With DFT (LDA), we obtain for AbbA CbA stacking of HfSSe (S-Hf-Se, bottom to top) on GaSe (registry given bottom first, anions in caps, strained to a shared lattice constant a) (remark: not checked against measurements) a stacking energy relative to AbbA BaC of -17.44 meV per unit cell, a vdW gap d_vdW (atomic plane to atomic plane) of 2.931 angstrom, an electrostatic potential of the top vacuum region relative to the bottom one of -88.7 mV, a wavenumber of the rigid-layer shear mode of 15.3 cm⁻¹ and a rigid-layer LBM frequency of 28.6 cm⁻¹.

Calculations on a bilayer of PtSSe (Se-Pt-S from the bottom) on GaS in AbbA CbA stacking (sites lettered from the bottom, anions in capitals, strained to a common lattice) with HSE06-D3(BJ) on r2SCAN+rVV10 geometries (remark: not checked against measurements; sensitive to the layer spacing, which this method didn't relax) yield a stacking energy relative to AbbA BaC of -1.86 meV per unit cell.

With r2SCAN+rVV10, we obtain for an antiparallel bilayer of CdI2-type ZnCl2 on GaS with its upper layer shifted 5/6 of the cell's long diagonal from AbbA AcB stacking (bottom-up site labels, anion sites upper case, layers lattice-matched by strain, AbbA BaC located at 1/3) (remark: not checked against measurements) a stacking energy relative to AbbA BaC of 34.40 meV per unit cell, a vdW gap d_vdW (atomic plane to atomic plane) of 3.484 angstrom and an electrostatic potential of the top vacuum region relative to the bottom one of 45.5 mV.

With DFT (LDA), we obtain for AbbA CbA stacking of SnSSe (S-Sn-Se, bottom to top) on GaSe (registry given bottom first, anions in caps, strained to a shared lattice constant a) (remark: not checked against measurements) a stacking energy relative to AbbA BaC of -10.17 meV per unit cell, a vdW gap d_vdW (atomic plane to atomic plane) of 2.825 angstrom, an electrostatic potential of the top vacuum region relative to the bottom one of 115.3 mV, a wavenumber of the rigid-layer shear mode of 19.7 cm⁻¹ and a rigid-layer LBM frequency of 27.6 cm⁻¹.